At the EAM (force field) level, Mo₂W (P1̄, no. 2) ((010) biaxial strain, ε = -1.5%) shows a cell volume per atom of 15.5 Å³/atom.

According to mTASK, Al₄PAsSb₂ (Pmm2, no. 25) (remark: doubtful) has an electron effective mass of 0.31 m_e.

At the HSE level, MoCo₂VTa₂ (C2/m, no. 12) (remark: without LO-TO splitting) shows a highest phonon wavenumber at q = 0 (without LO–TO splitting) of 345 cm^-1.

At the PET-OMat-S (machine-learned potential) level, Ni₃MnS₄ (P4̄3m, no. 215) shows a Hill shear modulus of 21.63 GPa, a VRH Young's modulus of 56.60 GPa, a stiffness matrix element C11 of 94.34 GPa, a stiffness matrix element C12 of 26.63 GPa, a stiffness matrix element C44 of 15.90 GPa and a Poisson's ratio from the Hill-averaged bulk and shear moduli of 0.308.

At the PET-OMat-S (machine-learned potential) level, Ga₄C₃ (R3̄m, no. 166) ((0001) biaxial strain, ε = -1.6%) shows a cell volume per atom of 12.4 Å³/atom.

According to GGA-PBEsol, PtBaK₂O₄ (I4̄m2, no. 119) has a mean density of states in a window of roughly ±0.2 eV centred on E_F of 1.372 states/eV per atom, a Hill shear modulus of 27.24 GPa, a VRH Young's modulus of 71.03 GPa, a stiffness matrix element C11 of 136.9 GPa, a stiffness matrix element C12 of 67.54 GPa and a stiffness matrix element C13 of 25.64 GPa.

According to r2SCAN+SOC, CsLi5Bi2 (P3m1) (remark: doubtful: it includes the strain energy of another functional's geometry) has a formation energy of -0.56 eV per atom.

At the PET-OMat-S (machine-learned potential) level, Cd4SbAsBr2 (I-4) shows a wavenumber of the lowest-lying optical phonon at the Brillouin zone centre (negative if imaginary) of 17.11 cm^-1.

At the LDA+SOC level, NiFeP (P6̄2m, no. 189) shows a mean density of states in a window of roughly ±0.2 eV centred on E_F of 0.708 states/eV per atom, a maximum spin magnetic moment on a single atom of 1.297 Bohr magnetons and a largest single-atom μ_orb (magnitude) of 0.035 Bohr magnetons.

According to r²SCAN, Ga4PSb3 (R3m) (remark: without LO-TO splitting) has a highest phonon wavenumber at q = 0 (without LO–TO splitting) of 345 cm^-1.

At the HSE level, AlZnNi₃Ca (P2/m, no. 10) (ε = -1.5% along [100], all other strain components zero) shows a calculated band-gap energy of 0.00 eV.

At the optB88-vdW level, TiNbGe₂ (P2/m, no. 10) shows a cell volume per atom of 16.9 Å³/atom.